1. Ru4SbAs3 (space group Pm): r²SCAN net magnetization 0.0 Bohr magnetons per atom
2. lanthanum magnesium silver arsenide LaMgAgAs₂ (space group P3m1): r²SCAN net magnetization 0.0 Bohr magnetons per atom
3. Mg₅O₄(OH)F (space group P3̄m1): r2SCAN+rVV10 net magnetization 0.0 Bohr magnetons per atom
4. rubidium niobium oxide RbNbO₃ (space group P4₂/m): r²SCAN net magnetization 0.0 Bohr magnetons per atom